Calculated properties

With r²SCAN, we obtain for U2N2ICl [P4mm] (remark: doubtful: it includes the strain energy of another functional's geometry) a mixing energy relative to UNCl and UNI in the P4/nmm structure of 6.675 meV per atom.